crystal, symmetry, functional, remark, theoretical bandgap energy [eV], observed
Ta8N, P42/mnm, r2SCAN, -, 0.00, -
Tl3MnO6, #148, HSE06, -, 0.00, -
NiSc7I12, #148, r2SCAN+rVV10, -, 0.28, -
LaCo2SnN, #63, r2SCAN, -, 0.00, -
Nb14MoZn, #123, r2SCAN, -, 0.00, -
Ag5MnTe6, #12, r2SCAN+rVV10, -, 0.00, -
Cs4Y3UTe8, #166, HSE06, -, 1.28, -
Zn(NO3)2·2H2O, #14, HSE06, -, 5.42, -
V2Se3S, #6, HSE06, -, 0.00, -
La3CrWO6S3, #176, HSE06, -, 2.64, -
PbTcBr6, #12, HSE06, -, 2.33, -
C5H12MgN2O9, P-1, HSE06, -, 3.79, -
C12H10N2S2, P21, HSE06, -, 3.52, -
Ba2ThMg2Bi4, #12, HSE06, -, 0.22, -
Y2Ga2Sn, #127, r2SCAN, -, 0.00, -
InGa2CrS6, #15, HSE06, -, 2.06, -
Ni3O2(BO3), #55, HSE06, -, 0.86, -
C8H11ClCuN2O3S, #2, HSE06, -, 3.71, -
AgAsSe2, #148, HSE06, -, 1.66, "AgAsSe2 (rocksalt (B1), Fm-3m): band gap 0.9 eV"
PtIn3Ga, C2/m, r2SCAN, -, 0.00, -
Ir4Ge5, P-4c2, HSE06, -, 0.43, -
TlSnVI6, #149, HSE06, -, 0.60, -
Na2PrHoSe4, #10, HSE06, 4f levels left out, 2.52, -
AuSnTe, Pca21, HSE06, -, 0.00, -
Mo2PtC, #164, r2SCAN, -, 0.00, -
C14H10N4O6S, #2, HSE06, -, 2.40, -
InSn4Se5, #71, r2SCAN+rVV10, -, 0.00, -
KP3O8, P-3, HSE06, -, 7.28, -
Na4LiReO6, #12, HSE06, -, 3.58, -
Na3ScSb2S6, #12, HSE06, -, 2.02, -
Ag2AuBi, #123, HSE06, -, 0.00, -
HgGa4As4S, #160, GW (G0W0 from r2SCAN), -, 1.09, -